Simulation summary

| Formula | Space group | Theory | Shear modulus [GPa] | Young's modulus [GPa] | Poisson ratio | Density [g/cm³] | Hydrostatic bulk modulus [GPa] | Universal anisotropy index | expt. |
|---|---|---|---|---|---|---|---|---|---|
| Sr3IrGa3 | C2/m | r²SCAN | 13.1 | 35.5 | 0.35 | 5.81 | 36.5 | 6.8 | - |
| Ca2RuPtSn4 | Amm2 | r²SCAN | 39.4 | 101 | 0.28 | 7.85 | 76.4 | 0.92 | - |
| Ca2CoRu3B4 | P-4m2 | r²SCAN | 48.9 | 126 | 0.28 | 5.44 | 91.3 | 3.3 | - |
| BaAu2As4 | Fddd | r2SCAN+rVV10 | 13.6 | 37.0 | 0.36 | 7.91 | 40.1 | 4.9 | - |
| Sr3TbRhO6 | R-3c | r²SCAN | 65.1 | 165 | 0.27 | 6.57 | 117 | 0.33 | - |
| Y3PdPt2InSn2 | Amm2 | r²SCAN | 47.8 | 125 | 0.31 | 9.53 | 110 | 1.1 | - |
| MoO(PO4) | P4/n | r2SCAN+U+rVV10 | 55.5 | 131 | 0.18 | 4.32 | 59.0 | 1.5 | density 4.19 g/cm³ (single crystal, X-ray density, X-ray diffraction) |
| SrCaGe | P-62m | r²SCAN | 26.3 | 63.6 | 0.21 | 3.62 | 36.3 | 0.12 | - |
| LaYIn6 | P4/mmm | r²SCAN | 29.2 | 75.0 | 0.28 | 7.37 | 57.5 | 0.03 | - |
| C10H8O2 | P21 | r2SCAN+rVV10 | 6.5 | 16.6 | 0.29 | 1.48 | 12.7 | 3.4 | - |
| CsNi(CN)2Br | I4/mmm | r²SCAN | 15.0 | 39.2 | 0.31 | 3.67 | 24.5 | 6.4 | - |
| MgCo4Al8 | I4/mmm | r²SCAN | 79.4 | 199 | 0.25 | 4.44 | 133 | 0.19 | - |